triclinic C22H30MgO10 (space group No. 2); r²SCAN+rVV10 shifted to the HSE06 gap; n at 589 nm along the indicatrix axis 38° from the crystallographic c axis: 1.54; refractive index n at 48° from [010] (λ = 589 nm): 1.73; refractive index at 589 nm in a direction 35° from the a axis: 1.76
monoclinic C4H4N6O4 (space group No. 14); r²SCAN+rVV10 shifted to the HSE06 gap; refractive index at 589 nm normal to the ab plane: 1.51; index of refraction along b at a wavelength of 589 nm: 2.27; refractive index n_a at 589 nm: 2.98
orthorhombic Ca2 O5 Sb2 (space group No. 62); r²SCAN shifted to the HSE06 gap; refractive index n_a at 589 nm: 2.05; index of refraction along b at a wavelength of 589 nm: 2.19; refractive index at 589 nm for light polarized along c: 2.39
Ag2Nb4O11 (space group R-3c); r²SCAN shifted to the HSE06 gap; refractive index perpendicular to the c axis at 589 nm: 2.45; refractive index at 589 nm for light polarized along c: 2.61
Sr2CdSbP (space group Cmc21); r²SCAN+rVV10 shifted to the HSE06 gap; refractive index n_a at 589 nm: 3.52; index of refraction along b at a wavelength of 589 nm: 3.60; refractive index at 589 nm for light polarized along c: 3.64
CoScO3 perovskite; r²SCAN+U shifted to the HSE06 gap; refractive index n_a at 589 nm: 2.51; index of refraction along b at a wavelength of 589 nm: 2.46; refractive index at 589 nm for light polarized along c: 2.45
monoclinic potassium aluminum tungsten oxide (K5AlW6O22) (space group No. 5); r²SCAN shifted to the HSE06 gap; refractive index n_a at 589 nm: 1.88; refractive index at 589 nm normal to the ab plane: 1.91; index of refraction along b at a wavelength of 589 nm: 1.92
monoclinic Mg1 O9 P3 (space group No. 9); r²SCAN shifted to the HSE06 gap; refractive index at 589 nm in a direction 63° from the a axis: 0.39; n at 589 nm along the indicatrix axis 24° from the crystallographic c axis: 1.39; index of refraction along b at a wavelength of 589 nm: 1.51
monoclinic F4 Ge1 Mn1 (space group No. 15); r²SCAN+U shifted to the HSE06 gap; index of refraction along b at a wavelength of 589 nm: 1.70; n at 589 nm along the indicatrix axis 19° from the crystallographic c axis: 1.71; refractive index at 589 nm in a direction 59° from the a axis: 1.73
Ca2MnCr2O8·2H2O (space group P-1); r²SCAN+U shifted to the HSE06 gap; refractive index at 589 nm in a direction 53° from the a axis: 1.98; refractive index n at 30° from [010] (λ = 589 nm): 2.03; refractive index at 589 nm in a direction 38° from the a axis: 2.18
litidionite (KNaCuSi4O10); r²SCAN shifted to the HSE06 gap; refractive index n at 36° from [010] (λ = 589 nm): 1.52; refractive index at 589 nm in a direction 17° from the a axis: 1.54; n at 589 nm along the indicatrix axis 32° from the crystallographic c axis: 1.55
C19H18N2O (space group Cc); r²SCAN+rVV10 shifted to the HSE06 gap; refractive index at 589 nm normal to the ab plane: 1.76; index of refraction along b at a wavelength of 589 nm: 1.94; refractive index n_a at 589 nm: 2.18
GeWO4 (space group C2/c); r²SCAN+U shifted to the HSE06 gap; index of refraction along b at a wavelength of 589 nm: 2.42; n (λ = 589 nm, E nearly ⊥ ab): 2.71; refractive index at 589 nm in a direction 5° from the a axis: 3.04
monoclinic thallium calcium osmium oxide (Tl2CaOsO6) (space group No. 12); r²SCAN shifted to the HSE06 gap; refractive index at 589 nm in a direction 21° from the a axis: 4.64; index of refraction along b at a wavelength of 589 nm: 4.68; n at 589 nm along the indicatrix axis 15° from the crystallographic c axis: 4.77
α-strontium hafnium selenide; r²SCAN+rVV10 shifted to the HSE06 gap; refractive index n_a at 589 nm: 3.85; index of refraction along b at a wavelength of 589 nm: 3.71; refractive index at 589 nm for light polarized along c: 3.69
orthorhombic Ag1 In1 O6 Se2 (space group No. 62); r²SCAN shifted to the HSE06 gap; refractive index n_a at 589 nm: 1.87; index of refraction along b at a wavelength of 589 nm: 1.97; refractive index at 589 nm for light polarized along c: 1.93